Computed values

At the r2SCAN+rVV10 level, the AlB2(10-11)/BaPbO3(001) interface (remark: this method failed a lab check: work of separation) shows an interface separation energy of 4.72 J m⁻².
According to r2SCAN+rVV10, the LuPd(111)/CaTiSiO5(100) interface has a minimum atom–atom distance between film and substrate of 2.10 angstrom and an interfacial dipole shift of -0.97 eV.